DFT results

crystal	space group	case	method	result
Ir₂Co₅ intermetallic	R3̄m	(112̄0) surface, 6.5 Å thick film	GGA-PBEsol	density of states within about 0.2 eV of the Fermi level 1.365 states/eV per atom; spin polarisation near the Fermi level -32.25 %; largest spin moment on one atom 1.887 μB
Hf2Nb2CN2	Imm2	(100) surface, 11.0 Å film	r²SCAN	density of states within about 0.2 eV of the Fermi level 0.419 states/eV per atom
strontium gold silicide (SrAu₆Si)	R3̄m	(112̄0) surface, 10.1 Å thick film	r²SCAN+SOC	density of states within about 0.2 eV of the Fermi level 0.288 states/eV per atom
Ru3Co2Ni	P3m1	-	GGA-PBEsol	density of states within about 0.2 eV of the Fermi level 0.948 states/eV per atom; spin polarisation near the Fermi level -33.02 %; shear modulus (Hill average) 144.7 GPa; Young's modulus (Hill average) 369.5 GPa; elastic constant C11 501.4 GPa; elastic constant C12 185.7 GPa
Ru₃CuAl₂ intermetallic	P3̄m1	(101̄0) surface, 7.3 Å thick film	r²SCAN	density of states within about 0.2 eV of the Fermi level 0.678 states/eV per atom
Ag₄Cu intermetallic	P4/nmm	(101) surface, 11.3 Å thick film	r²SCAN+D3(BJ)	density of states within about 0.2 eV of the Fermi level 0.260 states/eV per atom
CsCl-type RhZn	-	(110) surface, 6.3 Å thick film	r²SCAN	density of states within about 0.2 eV of the Fermi level 0.806 states/eV per atom
BaPb₃ intermetallic	R3̄m	(0001) surface, 22.9 Å thick film	optB88-vdW	density of states within about 0.2 eV of the Fermi level 0.480 states/eV per atom
iridium nickel germanide (IrNiGe₂)	Pmc2₁	(010) surface, 11.9 Å thick film	HSE	density of states within about 0.2 eV of the Fermi level 0.227 states/eV per atom
Ti₃Pd₃Ge₂Si	P6̄2m	-	r²SCAN+D3(BJ)+SOC	density of states within about 0.2 eV of the Fermi level 0.425 states/eV per atom
Mg₆Ir₂Rh intermetallic	-	thin (0001)-oriented layer, thickness: approx. 8 Å, indexing: ordered cell, substitution: Hg for outermost Mg	HISS	density of states within about 0.2 eV of the Fermi level 0.369 states/eV per atom
L21 NbCo₂Ga	-	(110) surface, 8.3 Å thick film	GGA-PBEsol	density of states within about 0.2 eV of the Fermi level 0.865 states/eV per atom; spin polarisation near the Fermi level 9.29 %; largest spin moment on one atom 0.505 μB